- ordered HfI$_{0.5}$Cl$_{0.5}$Br$_2$ in Pm: r2SCAN+D3(BJ) ⟨d$_{NN}$⟩ (Hf site, 8-fold coordination) 2.784 Å
- HfSe$_2$Br$_2$ in C2/m: HSE06+D3 ⟨d$_{NN}$⟩ (Hf site, 8-fold coordination) 2.731 Å